Computed values

Ta2Mo2Se7Te (Pm)
functional: HSE06
calculated bandgap: 0.00 eV

Ni<sub>4</sub>OF<sub>6</sub> (P6<sub>3</sub>mc)
functional: r²SCAN
magnetic moment: 0.00 μ_B/atom

Pb2SnTiO6 (I4/m)
functional: PBE
calculated lowest direct bandgap: 2.226 eV

PbGeSe<sub>3</sub> (Cm)
functional: LDA
mean atomic volume: 26.4 A^3/atom

TiSn3S8 (R-3m), +1% uniaxial strain along [1-100]
functional: HSE06
calculated lowest direct bandgap: 1.429 eV

InScZnO<sub>4</sub> (R3m), -2% [11-20] uniaxial strain
functional: LDA
calculated bandgap: 1.85 eV

Mn<sub>6</sub>IrPd (P-6m2), -0.8% [0001] uniaxial strain
functional: r²SCAN
density of states N(E) averaged over approximately E<sub>F</sub> ± 0.2 eV: 0.738 states/eV per atom

Ta3VO10 (Pm), +1.6% biaxial strain in the (001) plane
functional: PBEsol
mean atomic volume: 13.6 A^3/atom

PtAg (P6<sub>3</sub>/mmc)
functional: PET-OMat-S (machine-learned potential)
c<sub>44</sub>: 29.46 GPa
Voigt-Reuss-Hill Poisson ratio ν<sub>VRH</sub>: 0.348
longitudinal wave speed c<sub>L</sub> in a polycrystal: 3.863 km/s
polycrystalline shear wave velocity: 1.864 km/s
θ<sub>D</sub> from elastic constants: 245.4 K

Mn<sub>3</sub>Pd<sub>3</sub>AsP<sub>2</sub> (P-62m)
functional: optB88-vdW
DOS(E<sub>F</sub>): 0.632 states/eV per atom
degree of spin polarisation around E<sub>F</sub>: -11.85 %
maximum spin magnetic moment on a single atom: 3.564 Bohr magnetons

Ta<sub>3</sub>VS<sub>7</sub>Se (P3m1)
functional: HSE06
calculated bandgap: 0.00 eV

rock-salt AgCl (Fm-3m), +0.8% biaxial strain in the (111) plane
functional: PBEsol
lowest zone-centre optic mode frequency (negative when imaginary): 111.2 cm-1